Rh₂Se₃ (Pbcn, orthorhombic), hole transport by r²SCAN + SOC (remark: The undoped crystal's own electrons and holes change the coefficient by 10 μV/K or more up to 10²⁰ per cm³ at 300 K, up to 10²⁰ at 600 K and up to 10²¹ at 900 K, and the second set's often at heavier doping and lower temperature too. Those values, of which some even have their sign reversed, hang on the overlap, and on giving electrons and holes the same relaxation time. r2SCAN can close a real gap. HSE06 gives these bands a gap of 0.20 eV) => S at carrier concentration 1e+18 cm⁻³ and T = 300 K -14 uV/K, S at carrier concentration 1e+19 cm⁻³ and T = 300 K -12 uV/K, S at carrier concentration 1e+20 cm⁻³ and T = 300 K 14 uV/K, S at carrier concentration 1e+21 cm⁻³ and T = 300 K 53 uV/K